Computed values

When h-boron nitride (#194) (under biaxial strain of -1.2% in the (0001) plane) is calculated with rev-vdW-DF2, the conduction-band effective mass is 0.52 m₀.

We ran LDA on Ga6P5As (#21) (remark: doubtful) and found that its conduction-band effective mass is 0.39 m₀.

We ran PET-OMat-S (machine-learned potential) on RuNi2AgAl4 (#166) and found that its C44 is 54.25 GPa, its Poisson's ratio (Hill) is 0.329, its polycrystalline longitudinal sound velocity is 5.797 km s⁻¹, its transverse acoustic velocity v_T in polycrystalline form is 2.929 km s⁻¹ and its Debye temperature from elastic constants is 410.7 K.

When Hf3ZrO8 (#25) (under biaxial strain of +2.4% in the (100) plane) is calculated with GGA-PBE, the calculated E_g^dir is 4.387 eV.